DFT results

## LiLa2Ru [Fm-3m]
r2SCAN+rVV10 results
magnetization M: 0.00 μB per atom

## beta-MoB [Cmcm]
r²SCAN results
magnetization M: 0.00 μB per atom

## Th2N2Se [P-3m1]
r²SCAN results
magnetization M: 0.00 μB per atom

## NaCl-type lanthanum mononitride
r²SCAN results
magnetization M: 0.00 μB per atom

## MoPt [Pmma]
GGA-PBE results
magnetization M: 0.00 μB per atom

## Ca2ZnGe2OS6 [P-42_1m]
r²SCAN results
magnetization M: 0.00 μB per atom

## mercury(II) orthoborate (Hg3(BO3)2) [R-3c]
r²SCAN results
magnetization M: 0.00 μB per atom

## Pd8Zn2P [P4/mmm]
r²SCAN results
magnetization M: 0.00 μB per atom

## Gd3Sc3IrPd2 [P-62m]
GGA-PBE results
magnetization M: 2.56 μB per atom

## SrThOS2 [P4/nmm]
r2SCAN+rVV10 results
magnetization M: 0.00 μB per atom

## silver(I) iodide (AgI) [Fm-3m]
r2SCAN+rVV10 results
magnetization M: 0.00 μB per atom

## BaNi2B2 [I4/mmm]
r²SCAN results
magnetization M: 0.00 μB per atom

## RbPrS2 [R-3m]
r2SCAN+rVV10 results
remark: 4f moments left out
magnetization M: 0.00 μB per atom

## LaMgNi [P-62m]
r²SCAN results
magnetization M: 0.00 μB per atom

## thorium(IV) selenide (ThSe2) [Pnma]
r2SCAN+rVV10 results
magnetization M: 0.00 μB per atom

## Li2Zn [I4/mmm]
GGA-PBE results
magnetization M: 0.00 μB per atom